{"formula": "transition state for conversion of Rh(NH2)2F4 and NH3 into Rh(NH2)3F3 and HF by homogeneous vapor-phase protonolysis", "case": "quartet (S = 3/2) route", "xc": "ωB97X-D3(BJ)", "length of the breaking Rh–F bond [Å]": 2.92, "Mayer bond order of the scissile rhodium–fluorine bond": 0.10, "length of the breaking H–N bond [Å]": 1.60, "Mayer bond order of the scissile hydrogen–nitrogen bond": 0.16, "r(Rh–N) for the bond being formed [Å]": 2.81, "forming-bond Rh-N Mayer BO": 0.11}